Calculated properties

[PET-OMat-S (machine-learned potential)] RhIr3CaSr (R-3m), R-3m configuration, 25% heteroatomic pairs: energy difference ΔE with respect to the R3m ordered configuration = -7.083 meV/atom
[GGA-PBEsol] Ni3Co3Ru2Ta2Ti2 (Cm) (remark: doubtful: the cells may differ in a second way, such as a distortion that only some of them made, so their differences needn't come from the stated change): energy difference ΔE with respect to the R3m ordered configuration = 4.434 meV/atom
[GGA-PBEsol] SrLaAsSe (P21/m): energy difference ΔE with respect to the R3m ordered configuration = 0.471 meV/atom
[GGA-PBEsol] AlGa3N3P (Ima2): energy difference ΔE with respect to the R3m ordered configuration = 17.43 meV/atom
[PET-MAD-S 1.6 (machine-learned potential)] PtCu3RuTa (Cm), Cm configuration, 33% heteroatomic pairs: energy difference ΔE with respect to the R3m ordered configuration = 47.29 meV/atom
[LDA] NbRb3Se3Te (Cmc2_1), Cm configuration, 40% heteroatomic pairs (remark: doubtful: it includes the strain energy of another functional's geometry): energy difference ΔE with respect to the R3m ordered configuration = 1.351 meV/atom
[PET-OMat-S (machine-learned potential)] ZnHgSe2 (P-4m2), Pm configuration, 67% heteroatomic pairs: energy difference ΔE with respect to the R3m ordered configuration = -13.75 meV/atom
[r²SCAN] SnInAu2 (Pm), Pm configuration, 0% heteroatomic pairs (remark: doubtful): energy difference ΔE with respect to the R3m ordered configuration = 12.48 meV/atom